First-principles data

crystal, space group, case, functional, remark, net spin moment of the cell [μB], largest spin moment on one atom [μB]
vacancy-ordered double perovskite K2TiCl6, Fm-3m, "neutral copper interstitial, 36-atom simulation cell", r2SCAN, -, 1, 0.292
TiIrCoGe, I-4m2, "neutral Ti-on-Ge antisite, 32-atom cell", r2SCAN, "doubtful: the moment doesn't fit the electron count, so bands are partly filled on this k-mesh", 1.312, 0.524